Computed values

compound, functional, remark, energy difference E(surface bonds broken) − E(lowest intact form) [eV]
"SiO2(101)-supported Ni_6 (α-cristobalite phase, 2.4 –OSiMe3 and 2.4 –OH per nm² of surface)", r2SCAN+rVV10, "this method missed its lab check; reactions weren't searched for, so a lower one may exist", -1.95
"a 2-atom Mn cluster on Si(111), with one CH3 on each top Si atom", r2SCAN+rVV10, "this method missed its lab check; reactions weren't searched for, so a lower one may exist", -0.38
"a 6-atom Pt cluster on hydroxylated monoclinic HfO2(-111), with 2.3 terminal OH and 2.3 bridging OH per nm²", r2SCAN+rVV10, "this method missed its lab check; reactions weren't searched for, so a lower one may exist", -0.29
"Ru_4 on TiN(111):NH, with NH in all sites of the next N layer", r2SCAN+rVV10, "an idealized termination; this method missed its lab check; reactions weren't searched for, so a lower one may exist", -4.01